At the PBE level, a sheet of Pb2SSe (+2% uniaxial strain in its plane, at right angles to a shortest lattice vector, other dimensions held) shows a lowest zone-centre optic mode frequency (negative when imaginary) of 36.66 cm-1.
At the PET-OMAD-S (machine-learned potential) level, orthorhombic intermetallic Sr2Pt5Mg5 (space group Amm2) shows a lowest zone-centre optic mode frequency (negative when imaginary) of 33.11 cm-1.
At the PET-OMat-S (machine-learned potential) level, rhombohedral LaCeH6 (lanthanum cerium hydride) (space group R-3m) shows a lowest zone-centre optic mode frequency (negative when imaginary) of 68.64 cm-1.
At the PBEsol level, hexagonal sodium phosphide shows a lowest zone-centre optic mode frequency (negative when imaginary) of 85.71 cm-1.